{"compound": "zinc-blende CdTe", "space_group": "F-43m", "system": "Re on Cd's site, charge +1, atom: Te with 1 Re at 2.60 Å and 3 Cd at 2.93 Å, 2.6 Å from the defect", "method": "PBEsol ΔSCF on r2SCAN geometries", "remark": "such values missed their lab check, which had only other elements", "binding-energy shift of the Te 3d photoemission peak from its position in the defect-free material [eV]": 0.52}